Calculated properties

With HISS, we obtain for an As vacancy plus S close to the interface between Al₂O₃ and the cation-terminated (001) face of In₀.₅Ga₀.₅As (2.0 Å into the In0.5Ga0.5As from interface 1, the upper cation-terminated (001) face of In0.5Ga0.5As against Al2O3) (remark: one site in one model; includes a wider rearrangement of the stack; not checked against measurements) a passivation reaction energy (negative if exothermic) exchanging atoms with orthorhombic S8 (Fermi level at mid-gap of In0.5Ga0.5As) of -2.57 eV and a passivation reaction energy (negative if exothermic) from H2S, releasing H2 (Fermi level at mid-gap of In0.5Ga0.5As) of -2.07 eV.
Calculations on the Mo adatom on Si-terminated C11b MoSi2(101) (ideal cut, lowest-energy termination) with RPBE + transition-state theory with r²SCAN vibrations (remark: the same calculation in r2SCAN missed its lab check on pure metals' adatoms; a lower path may exist; this ideal face wouldn't be stable in equilibrium; may not be converged with the cell's size) yield a log10 of the mass-transfer surface diffusivity δ_s·D_s in cm^3/s across [010] at 100 °C, stoichiometric composition of -55.2, a log10 of the mass-transfer surface diffusivity δ_s·D_s in cm^3/s across [010] at 300 °C, stoichiometric composition of -38.8 and a log10 of the mass-transfer surface diffusivity δ_s·D_s in cm^3/s across [010] at 400 °C, stoichiometric composition of -34.2.
Calculations on the gas-phase ligand exchange Ru(Me-amd)2(CO)2 + SiH2I2 → Ru(Me-amd)I(CO)2 + SiH2IN(C(CH3)(NCH3))(CH3) (Me-amd: N,N'-dimethylacetamidinate) with ωB97X-D3(BJ) yield an internuclear separation of the reacting Ru–N bond in the first reactant of 2.09 Å, a Mayer bond order of the reacting Ru-N bond in the first reactant of 1.02, a Hirshfeld partial charge on the Ru atom of the first reactant of 0.42 e, a length of the silicon–iodine bond that reacts in the second reactant of 2.41 Å, a Mayer bond order of the second reactant's reacting silicon–iodine bond of 1.18 and a Hirshfeld (stockholder) charge of silicon in the second reactant of 0.24 e.
Calculations on Cr_Zr in m-ZrO₂ (charge -2, spin 2, about C1 symmetry, nucleus: Zr with 7 O at 2.05 to 2.32 Å, 3.52 Å from the atom with the most spin) with PBEsol on HSE06 geometries yield a spin density integrated over the atom's Voronoi cell of 0.014 electrons.